Computed values

## Br₃ClGaOTa (P1)
DFT (LDA) results
remark: doubtful: it includes the strain energy of another functional's geometry
energy of mixing from TaGaOCl4 and TaGaOBr4 in the C2 structure: 2.556 meV/atom